DFT results

formula; symmetry; case; method; remark; result
ordered Cd0.5Zn0.5S (11-20) surface; R3m, no. 160; 3.9 Å film; hybrid DFT (HSE06); -; electron affinity 3.20 eV
Hf2ZrS3Se3; -; neutral Zr-on-Hf antisite (next to 5 S and 1 Se) in a sheet, 27-atom cell; DFT (PBEsol); -; electron affinity 5.18 eV
In3PAs2; C2; -; DFT-LDA; -; bulk modulus 64 GPa
Cs2Pb2Sn2O7; P-3; -; DFT (PBE); doubtful: it includes the strain energy of another functional's geometry; energy of formation -1.29 eV per atom